DFT results

In3Sb3SeTe5S3 (space group Cm) was studied in MS2 (remark: doubtful: it includes the strain energy of another functional's geometry), where its energy of mixing from In3Sb3SeTe8 and In3Sb3SeS8 in the Cm structure equals 23.47 meV/atom.